Within HSE06 hybrid DFT, Hf$_2$IBr$_3$ (Pmn2$_1$, orthorhombic) is found to have a theoretical least direct gap of 1.17 eV.

Within r2SCAN+U, Cr$_7$O$_{12}$ (P-1, triclinic) is found to have an energy of formation of -2.2 eV/atom.

Within HSE06 hybrid DFT, trigonal iron thiogallate is found to have a theoretical band gap of 1.8 eV.

FePdF$_5$ (P-1, triclinic) was studied in r2SCAN meta-GGA, where its net moment equals 0.4 μB/atom.

Within the Bethe-Salpeter equation (on r2SCAN's bands), β-trilithium tantalate (C2/c, monoclinic) is found to have a binding energy of the lowest singlet exciton by the Bethe-Salpeter equation of 1.418 eV, a height of the first bright exciton above the lowest singlet of 0.000 meV, a separation of the lowest singlet from the first that isn't dark of 0.000 meV, a total oscillator strength of the first bright exciton of 0.10 per nm³, a best-polarised oscillator strength of the first bright exciton of 0.3 per nm³ and a height of the lowest singlet exciton above the lowest triplet of 364.0 meV.

KBaBi (P4/nmm, tetragonal) was studied in r2SCAN meta-GGA, where its density equals 4.12 g/cm³, its energy above competing phases equals 124 meV/atom and its cohesive energy equals 2.53 eV/atom.

ThOsO4Cl4 (F-43m) was studied in r2SCAN+rVV10, where its density equals 3.28 g/cm³ and its cohesive energy equals 4.78 eV/atom.

Within r2SCAN+rVV10, P$_2$O$_5$ (phosphoric anhydride) (Cm, monoclinic) is found to have a change of the mean refractive index with pressure of 12.30 10⁻³ per GPa, a largest stress-optic coefficient of 6.13 per TPa, a largest acousto-optic figure of merit for longitudinal sound of 7.56 10⁻¹⁵ s³/kg and a largest Brillouin figure n⁷p²/ρv of 164 10⁻⁹ m² s/kg.

Li$_3$Mn$_2$NiP$_3$ (P4/nmm, tetragonal) was studied in r2SCAN meta-GGA, where its density equals 3.47 g/cm³, its energy above competing phases equals 27 meV/atom, its cohesive energy equals 3.61 eV/atom and its states at Fermi level equals 0.17 per eV per atom.

Within r2SCAN meta-GGA, CeIrGa (P4/nmm, tetragonal) is found to have a volume of 21 Å³/atom.

NaLi$_2$AuO$_2$ (Ibam, orthorhombic) was studied in HSE06+D3, where its energy of formation equals -1.4 eV/atom.

Within r2SCAN meta-GGA, KRuO$_3$ (P6$_3$/mmc, hexagonal) is found to have an energy above competing phases of -2 meV/atom.

Within r2SCAN meta-GGA, LaIr$_2$As$_2$ (P4/nmm, tetragonal) is found to have a shear modulus of 66 GPa and a Young's modulus of 175 GPa.

Within r2SCAN meta-GGA, LiCuMnSe2 (I-4) is found to have a volume of 20 Å³/atom.

Within r2SCAN meta-GGA, PaPtGe (P-6m2, hexagonal) is found to have a net moment of 0.0 μB/atom.

AgCuIBr (R3m) was studied in r2SCAN+rVV10, where its energy of formation equals -0.3 eV/atom.